{"compound": "Sn2Ge5Si", "space_group": "R3m", "system": "neutral Ge-on-Sn antisite (next to 1 Ge and 3 Sn), 32-atom cell, from the pure elements", "method": "GGA-PBEsol", "E_form [eV]": -0.26}
{"compound": "SrAl2Si2", "space_group": "P-3m1", "system": "(11-20) surface, 10.4 Å film", "method": "WC", "EA [eV]": 3.50}
{"compound": "Sc3In2N5", "space_group": "No. 71", "system": "(0 1 0) facet, 9.2 Å thick film", "method": "GGA-PBE", "theoretical direct gap E_g,dir [eV]": 1.269}
{"compound": "Hf2SSeTe2", "space_group": "No. 156", "system": "neutral sulfur-site vacancy, calculated in a cell of 24 atoms", "method": "PBE+D3(BJ)", "density of electronic states g(E) within roughly 0.4 eV on either side of the Fermi level [states/eV per atom]": 0.360}